First-principles data

PET-OMat-S (machine-learned potential) predicts that NbSi4GeC4 (space group Cm) has a formation energy of 0.1 eV per atom.
r2SCAN predicts that Ti4As5 (space group I4/m) has a formation energy of -0.9 eV per atom.
r2SCAN gives Al4SrBaS4Se4 (space group C222) a formation energy of -1.6 eV per atom.
PBEsol predicts that BaCa2SiO5 (space group P-42m) has a formation energy of -2.9 eV per atom.
optB86b-vdW gives Sc2SbP (space group P63/mmc) a formation energy of -1.3 eV per atom.
HSE06 gives Ga3AlMg2O8 (space group Cm) a formation energy of -2.3 eV per atom.
r2SCAN predicts that Pb2KRbSb2 (space group P4mm) has a formation energy of -0.4 eV per atom.
r2SCAN gives Zn3CdSSe3 (space group Cm) a formation energy of -0.8 eV per atom.
r2SCAN gives Zn2BaSiGe (space group Imm2) a formation energy of -0.3 eV per atom.
PET-OMAD-S (machine-learned potential) gives Sc2Zn3Al (space group Cm) a formation energy of -0.4 eV per atom.
LDA predicts that Al2CoY (space group Cmcm) has a formation energy of -0.6 eV per atom.
vdW-DF2 predicts that IrSi2 (space group Cmce) has a formation energy of -0.2 eV per atom.
In the lab, TiS2 (hexagonal, P-3m1) shows a formation enthalpy of -407.1 kJ/mol, or -1.406 eV/atom (298 K). r2SCAN gives spinel TiS2 a formation energy of -1.5 eV per atom.
rSCAN predicts that WP (space group P6_3/mmc) (starting from the NiAs-type structure) (remark: doubtful: it includes the strain energy of another functional's geometry) has a formation energy of -0.4 eV per atom.
r2SCAN predicts that Co2RuV (space group P4/mmm) has a formation energy of 0.0 eV per atom.
SCAN+rVV10 predicts that CdSnGeZnO4 (space group Pm) has a formation energy of -1.3 eV per atom.
LDA predicts that CoCuAl2 (space group Imm2) has a formation energy of -0.4 eV per atom.
r²SCAN+rVV10 predicts that AlCa2Sr (space group P4/mmm) has a formation energy of -0.1 eV per atom.
SevenNet-l3i5 (machine-learned potential) predicts that MgLiNaCl4 (space group P2/m) has a formation energy of -1.9 eV per atom.
PET-OMAD-S (machine-learned potential) gives Al2Ga2As3Sb (space group C2) a formation energy of -0.3 eV per atom.
HSE06+D3(BJ) predicts that ZrSn3S6Te2 (space group P3m1) has a formation energy of -0.7 eV per atom.
PBEsol gives SnMg4C2Sb (space group P-6m2) a formation energy of 0.3 eV per atom.
PET-OMat-S (machine-learned potential) gives Nb2Si (space group P6_3/mmc) a formation energy of -0.3 eV per atom.
r²SCAN+D3(BJ) predicts that LuHOSe (space group P2_1/m) (remark: doubtful: it includes the strain energy of another functional's geometry) has a formation energy of -2.1 eV per atom.
WC gives GaSc6N7 (space group Immm) (remark: doubtful: it includes the strain energy of another functional's geometry) a formation energy of -2.0 eV per atom.
MACE-MPA-0 (machine-learned potential) predicts that Nb3N2 (space group R-3c) has a formation energy of -1.0 eV per atom.
vdW-DF2 gives Sr2SI2 (space group P-3m1) a formation energy of -2.2 eV per atom.
rMS-RPBEl gives ordered Sn0.125Si0.375Ge0.5 (space group P3m1) (remark: doubtful: it includes the strain energy of another functional's geometry) a formation energy of 0.1 eV per atom.
r2SCAN gives AlIn3As2P2 (space group Cmm2) a formation energy of -0.4 eV per atom.
SevenNet-0 (machine-learned potential) predicts that HgCaSrF6 (space group Imm2) has a formation energy of -3.1 eV per atom.
r2SCAN predicts that Cu2PtLiTi8 (space group C2/m) has a formation energy of -0.2 eV per atom.
r2SCAN predicts that Zn5Se3Te2 (space group C2/m) has a formation energy of -0.4 eV per atom.